When trigonal Ba2SrSc2WO9 [P-3m1] (ion: H, by: interstitial, directions: 1) is calculated with HSE06 (on a learned potential's structures, which DFT didn't relax again where its forces were small, with any size correction from that potential's own relaxations, and in HSE06's lattice), the migration barrier for interstitial H along the easiest path, by HSE06 is 0.33 eV. When TlLuCl6 [R-3] is calculated with r2SCAN, the energy above competing phases is 50 meV/atom. We ran r2SCAN on the (110) surface of Ni2PdGa3 [Cmmm] (no spin) and found that its surface energy is 1.52 J/m². When trigonal TlBa6Lu2Ta3O18 [P-3] is calculated with r2SCAN, the density is 8.23 g/cm³, the energy above competing phases is -1 meV/atom and the cohesive energy is 6.45 eV/atom.